First-principles data

| compound | space group | functional | conduction-band effective mass [m₀] |
|---|---|---|---|
| CsK2BO3 | Pmmn, #59 | r2SCAN | 0.48 |
| Pd2HfF8 | C2/m, #12 | r2SCAN | 7.30 |